DFT results

[PBE] SnPtS3Se, sheet, +3% uniaxial strain along a shortest lattice vector: in-plane strain perpendicular to the loading direction = -0.585 %